Calculated properties

Calculations on the (010) surface of InScLa₂O₆ (P2₁/c, No. 14) (11.7-Å-thick slab) with B3LYP yield a calculated band gap of 4.55 eV.
With r2SCAN, we obtain for a neutral Se vacancy in a sheet of Sn2S3Se (36-atom cell, from the pure elements) a defect formation energy of 1.69 eV.
With PBE, we obtain for InAlS3 (R3c) a mean electron mass of 0.13 electron masses.
With GFN1-xTB (tight binding), we obtain for a V_Ge⁰ center in ordered Ge₀.₁₂₅Si₀.₈₇₅ (R3, No. 146) (calculated in a cell of 32 atoms) a density of states within about 0.4 eV of the Fermi level of 0.292 states/eV per atom.
With LDA, we obtain for ordered PbZr₀.₅Ti₀.₅O₃ (Amm2, No. 38) (remark: doubtful: it includes the strain energy of another functional's geometry) an energy of formation of -2.64 eV per atom.
With LDA, we obtain for the (110) surface of SiO₂ (I4̄, No. 82) (6.2-Å-thick slab) a calculated band gap of 3.47 eV. In experiments on bulk SiO2 (phase not stated), the band gap is 8.95 eV.
With PBEsol, we obtain for Ta substituting for Ti in TiNiSi2 (Pmmm) (under +1.5% of biaxial strain in the (010) plane ({110} on the underlying tetragonal axes), 12.5% Ta) a density of states within about 0.4 eV of the Fermi level of 0.511 states/eV per atom.
Calculations on a (110) slab of Ga₂IrLi (approx. thickness 8 Å, Mg instead of the outermost Li) with PBEsol yield a work function of 3.92 eV.